Simulation summary

Formula & Space group & System & Method & Result \\
\hline
Sr$_2$ScSbO$_6$ & P2$_1$/c & Mg-on-Sc substitution, in the growth that favours it most & r2SCAN with HSE06 band edges & defect formation enthalpy with the Fermi energy at midgap -1.15 eV \\
AgPdAuF$_6$ (110) & P4$_2$nm & F-terminated, with 2 F beneath, from the bulk band edges & r2SCAN meta-GGA & valence band maximum below the vacuum level 7.29 eV \\